DFT results

methylated a-SiO2 representing SiOCH, with surface densities of 2.8 nm⁻² for Si-CH3 and 1.4 nm⁻² for OH, reaction O-H* + Si2H6 → O-SiH3* + SiH4, 1.45 nm² surface unit cell | ωB97M-V//r²SCAN+rVV10 (remark: not checked against measurements; one patch of a glass that a learned potential made; the slab may have a lower form) | reaction energy from the separated reactants to the adsorbed products -1.36 eV | reaction energy between isolated reactants and isolated products -1.22 eV | desorption energy E_des of the gas-phase product 0.13 eV
the reaction SiCl(CH3)2* → Si(CH3)2* + Cl* on Ru(0001) | r²SCAN+rVV10//rev-vdW-DF2 (remark: not checked against measurements) | ΔE_r (each adsorbed species calculated separately) -0.83 eV
hydroxylated monoclinic ZrO2 (-111) surface with a bridging OH density of 4.5 nm⁻², reaction O-[C6H11]* + Ru(EtCp)2 → O-Ru(EtCp)* + [C6H11]EtCp (Ru(EtCp)2 = bis(ethylcyclopentadienyl)ruthenium) at a full inhibitor layer of 3-hexyne (bound by hexyne + H* → C6H11*; 3.0 per nm²), less one molecule per cell,, 1.33 nm² surface unit cell | rev-vdW-DF2//r²SCAN+rVV10 (remark: not checked against measurements; other bonds change too; the reference layer relaxed to a lower form) | reaction energy from the separated reactants to the adsorbed products 1.62 eV
reaction H2O* → OH* + H* on Si-terminated CoSi2(111) precovered with 5.4 SiCl per nm², 1.12 nm² surface supercell | r²SCAN+rVV10//rev-vdW-DF2 (remark: not checked against measurements) | ΔE_r (each adsorbed species calculated separately) -0.60 eV
cyclo[C(CHCH)CHCHCHCH]_ad + O_ad → cyclo[C(CHC)CHCHCHCH]_ad + OH_ad on the (0001) surface of Co | optB88-vdW//rev-vdW-DF2 (remark: not checked against measurements) | ΔE_r (each adsorbed species calculated separately) 0.27 eV
otherwise H-covered Si(001)-2×1, with its top layer of Ge, reaction SiH2* → Si* + H2(g) (elimination from an adsorbed fragment; the group's H leaves with one of its own H atoms) bridging neighbouring atoms of two dimers in one row (Ge and Ge), 2.36 nm² cell | r²SCAN+rVV10 (remark: not checked against measurements) | reaction energy with products at infinite separation 1.22 eV | reaction energy with products still adsorbed 1.21 eV | desorption energy E_des (gaseous product) 0.01 eV
SiF(CH3)2* → SiFCH3* + CH3* on Mo(110) | optB88-vdW//rev-vdW-DF2 (remark: not checked against measurements) | ΔE_r (each adsorbed species calculated separately) -0.16 eV
bare bixbyite In2O3(111), reaction HfCl4 → HfCl3* + Cl* (dissociative adsorption), surface cell area 1.78 nm² | RPBE//r²SCAN+rVV10 (remark: not checked against measurements) | reaction energy ΔE, separated reactants → product, at the most favorable site found -1.54 eV
splitting of surface-bound CH3O into surface-bound CH3 and one oxygen adatom on the nickel/silicon-terminated (010) face of NiSi (b the shortest axis, c the longest) | r²SCAN+rVV10//rev-vdW-DF2 (remark: not checked against measurements) | ΔE_r (each adsorbed species calculated separately) -1.46 eV
CH2CH_ads → C2H2_ads + H_ads on silicon-terminated tetragonal MoSi2(112) | rev-vdW-DF2 (remark: not checked against measurements) | ΔE_r (each adsorbed species calculated separately) -0.09 eV
elementary step Al(Me-amd)(C2H5)* → Al(C2H5)* + Me-amd* on the Al/Rh-terminated RhAl (110) facet, Me-amd: N,N'-dimethylacetamidinate | rev-vdW-DF2 (remark: this method puts whole depositions too far uphill) | ΔE_r (each adsorbed species calculated separately) 0.18 eV
amorphous Ta2O5 with 4.7 OH per nm², reaction [C4H9O3P]H* + Ru(EtCp)2 → [C4H9O3P]Ru(EtCp)* + EtCpH (Ru(EtCp)2 = bis(ethylcyclopentadienyl)ruthenium) at a full inhibitor layer of butylphosphonic acid (bound by BuPO3H2 + OH* → PC4H10O3* + H2O; 4.7 per nm²), less one molecule per cell,, 1.27 nm² cell | r²SCAN+rVV10 (remark: not checked against measurements; one patch of a glass that a learned potential made; the reference layer relaxed to a lower form; the separated products may be too high; the slab has a lower form) | reaction energy between isolated reactants and isolated products 1.85 eV